Simulation summary

compound, space group, method, theoretical largest Eg near the Fermi energy [eV], theoretical E_gap (HOMO-LUMO) [eV]
LiAlSi2O6, C222, DD-r2SCANH, 9.564, 9.564